{"formula": "hydroxylated monoclinic HfO2(-111), with 2.3 terminal OH and 2.3 bridging OH per nm²", "case": "band of the skeletal bend at Mo bonded to five F and two O (mixed with the skeletal bend at Hf bonded to F and six O; the lower in wavenumber of 2 such; one mode per cell) at the reacting site after the step O-H* + MoF6 → O-MoF5* + HF, 1.3 nm² cell", "xc": "rev-vdW-DF2", "remark": "not checked against measurements; other bonds also changed, which the equation doesn't show; the product may have lower forms; less sure, as it couples to atoms that were held", "infrared intensity I⊥ (per cell, field perpendicular to the surface plane) [km/mol]": 0.9}
{"formula": "α-cristobalite SiO2(101) with a single-silanol density of 4.9 nm⁻²", "case": "band of the rock of CH3 bonded to C (the 3rd highest in wavenumber of 5 such; one mode per cell) at the reacting site after the step O-HfCl3* + tBuOH → O-HfCl2(OtBu)* + HCl (earlier: HfCl4 binds at O-H and loses Cl as HCl), 1.6 nm² cell", "xc": "rev-vdW-DF2", "remark": "not checked against measurements; the product may have lower forms", "infrared intensity I⊥ (per cell, field perpendicular to the surface plane) [km/mol]": 1.2}
{"formula": "Si(100)-(2×1)-H phase with all dimers doubly occupied as H–Si–Si–H", "case": "band of the C-C stretch of CH bonded to two C and Ru (mixed with the bend of CH bonded to two C and Ru; the 3rd highest in wavenumber of 3 such; 2 modes per cell) at the reacting site after the step Si-H* + Ru(EtCp)(dmpd) → Si-Ru(EtCp)* + Hdmpd (dmpd = 2,4-dimethylpentadienyl), 1.2 nm² cell", "xc": "r²SCAN+rVV10", "remark": "not checked against measurements; the product may have lower forms", "infrared intensity I⊥ (per cell, field perpendicular to the surface plane) [km/mol]": 1.6}
{"formula": "Ge(100)-(2×1)-H phase with all dimers doubly occupied as H–Ge–Ge–H", "case": "band of the symmetric C-H stretch of CH3 bonded to Si (3 modes per cell) at the reacting site after the step Ge-H* + SiMe3(NMe2) → Ge-SiMe3* + HNMe2, 1.3 nm² cell", "xc": "DFT (PBEsol)", "remark": "not checked against measurements; the product may have lower forms", "infrared intensity I⊥ (per cell, field perpendicular to the surface plane) [km/mol]": 6.2}